Computed values

monoclinic Mn<sub>2</sub>TiBr<sub>7</sub> in Cm
functional: r²SCAN
density: 4.09 g/cm³
energy above competing phases: 33 meV/atom
cohesive energy: 3.34 eV/atom

tetragonal Co<sub>2</sub>VO<sub>6</sub> in P4<sub>2</sub>/mnm
functional: r²SCAN
volume: 8.9 Å³ per atom

tetragonal Li<sub>4</sub>FeCr<sub>3</sub>O<sub>8</sub> in P-4m2, element: Cr
functional: PBEsol+U+V
mean U by linear response: 6.22 eV
mean V to the ligands by linear response: 1.04 eV
d share of the valence-band top by PBEsol+U+V: 16 %

tetragonal Ti<sub>2</sub>Rh in I4/mmm
functional: r²SCAN
shear modulus: 91 GPa
Young's modulus: 232 GPa

MgZrRu2 in Fm-3m
functional: GGA-PBE
energy of formation: -0.28 eV per atom

trigonal MgTeO<sub>3</sub> in P-31m
functional: GGA-PBE
volume: 21.0 Å³ per atom

Rb2CrO3 in C2/m
functional: r²SCAN+U
density: 3.89 g/cm³
energy above competing phases: 26 meV/atom

Na2In2SnS6 in I-42d
functional: r²SCAN+rVV10
volume: 26.7 Å³ per atom

tetragonal TaNb<sub>4</sub>Si<sub>3</sub> in I4/mcm
functional: GGA-PBE
density: 8.16 g/cm³
energy above competing phases: -9 meV/atom
cohesive energy: 6.90 eV/atom
states at Fermi level: 0.40 per eV per atom

beta-Li3PO4 in Pmn21
functional: r²SCAN
net moment: 0.00 μB per atom

orthorhombic AuP in Cmcm
functional: HSE
calculated band gap: 0.65 eV

trigonal LiGeI<sub>3</sub> in P3m1
functional: r²SCAN+rVV10
volume: 34.2 Å³ per atom

cubic Sr<sub>2</sub>HfGeO<sub>6</sub> in Fm-3m
functional: PET-MAD, harmonic (on a structure that the potential relaxed and DFT didn't)
lowest optical phonon at Γ (negative if imaginary) by a learned potential: -75 cm⁻¹
highest phonon at Γ without the LO shift by a learned potential: 854 cm⁻¹
lowest phonon among the waves that double the cell (negative if imaginary) by a learned potential: -28 cm⁻¹
most imaginary phonon (negative, or 0 if there is none) by a learned potential: -75 cm⁻¹
top of the phonon spectrum by a learned potential: 859 cm⁻¹

orthorhombic SeOBr<sub>2</sub> in P2<sub>1</sub>2<sub>1</sub>2<sub>1</sub>
functional: r²SCAN+D4
volume: 27.1 Å³ per atom

monoclinic KAu<sub>2</sub>AsP<sub>2</sub> in C2/c
functional: r²SCAN+rVV10
volume: 22.3 Å³ per atom

tetragonal NbVO<sub>4</sub> in I4<sub>1</sub>md
functional: r²SCAN
largest atomic moment: 1.47 μB
magnetisation: 0.35 T
lead of parallel spins over the best other order: 9 meV per magnetic atom